Calculated properties

Crystal & Case & Theory & Remark & P···O separation of the attacked centre and the leaving atom [Å] & Interatomic distance from the attacked P center to the attacking H of the reacting molecule [Å] & d(H_attacking–H_transferred) [Å] & Distance between the leaving O and the transferred H [Å] \\
\hline
borophosphosilicate glass with three B and two P to 14 Si (modelled as Si28B6P4O75) & reaction P-O + H2 → P-H + H-O of one molecule with one P-O bond, at one 1.56 Å bond picked as typical, with the attacked P bonded to 4 O, and the leaving O to 1 P and 1 Si at an angle of 147° to the bond, in the product & r2SCAN+rVV10 & the glass is a bond-switching model & 3.24 & 1.39 & 3.71 & 0.99 \\